Simulation summary

1. C6H6N9Na3O3 (P-62c): r2SCAN+rVV10 specific heat at constant volume at 298 K 1.14 J/(g K)
2. tetragonal MnBaAsF (P4/nmm): r2SCAN meta-GGA specific heat at constant volume at 298 K 0.329 J/(g K)
3. tetragonal CdTl2GeTe4 (I-42m): r2SCAN+rVV10 specific heat at constant volume at 298 K 0.177 J/(g K)
4. tetragonal AlHg2CuS4 (I-4): r2SCAN meta-GGA specific heat at constant volume at 298 K 0.291 J/(g K)